{"formula": "an extra Mo atom in amorphous Ta3N5", "case": "charge +2, mean over cells' lowest sites", "xc": "r²SCAN", "remark": "this method missed its lab check; a learned potential made the glass", "distance from Mo to its nearest atom [Å]": 2.03}